Simulation summary

crystal, symmetry, system, theory, remark, result
BaLuCuS2Se, Cmcm, -, HSE06 hybrid DFT, -, computed band gap Eg 1.97 eV
Au2ZnSiS4, I-4, -, WC, -, average volume per atom 20.1 Å³ per atom
MoSeTe, Pm, -1.5% biaxial strain in the (001) plane, r²SCAN+D3(BJ), -, d_max from Mo to its first coordination shell 2.841 angstrom; lattice strain perpendicular to the (001) planes 1.744 %
MgZr3N, Pm-3m, -, AM05, -, computed band gap Eg 0.00 eV
SrMg3Ge8O20, Pm, -, HSE06 hybrid DFT, -, computed band gap Eg 4.64 eV
Ba2InSnAs, P21/m, -, MACE-MPA-0 (machine-learned potential), without LO-TO splitting, highest Γ-point phonon frequency 163 cm^-1
Ti4Mo, I4/m, uniaxial strain ε = +1.5% along [100], EAM (force field), -, energy difference ΔE with respect to the unstrained lattice 0.953 meV/atom; tension-positive uniaxial stress 1.153 GPa
Na2ZnBr2I2, P1, -, HSE06 hybrid DFT, -, lowest ω_opt(Γ) (< 0 if imaginary) 30.22 cm^-1
KIrSe2, R-3m, lattice fixed to that of KIrS2, r2SCAN meta-GGA, -, Debye temperature from elastic constants 293.6 K
C22H4F8O2, P-1, P = 4 GPa, r²SCAN+D3(BJ), -, d_max from H to its first coordination shell 1.080 angstrom; relative change in volume ΔV/V0 -13.95 %
Ag2Nb2SeS5, Cm, at 3 GPa, HSE06 hybrid DFT, -, computed band gap Eg 0.00 eV
Ta3NbW2C3, P3m1, "P3m1-ordered, unlike-pair fraction 25%", r2SCAN meta-GGA, -, unit-cell parameter a 3.097 angstrom; c lattice constant 14.48 angstrom; crystal density 14.35 g/cc; mean nearest-neighbour (NN) spacing 2.159 angstrom
RbAg3F6, Cmmm, -, SevenNet-l3i5 (machine-learned potential), without LO-TO splitting, highest Γ-point phonon frequency 372 cm^-1
FeCo2Ni, I4/mmm, -, DFT (PBEsol), -, heat of formation 0.01 eV atom⁻¹
C15 ZrCo2, Fd-3m, -, DFT-LDA, -, lowest ω_opt(Γ) (< 0 if imaginary) 102.8 cm^-1
ThSF2, Pmmn, -, DFT (PBEsol), -, transverse sound velocity vt of the polycrystalline aggregate 2.482 km s⁻¹; Debye temperature from elastic constants 330.0 K